[DFT (r2SCAN)] Y3Ni3Zn8 in Immm: bandwidth of hyperbolic dispersion = 0.00 eV, mean imaginary part of the interband dielectric function from 800 to 2500 nm = 51